Calculated properties

rev-vdW-DF2 gives GeSi$_3$C$_6$ [No. 160] (under 1 GPa pressure) a volume change of -0.881 %.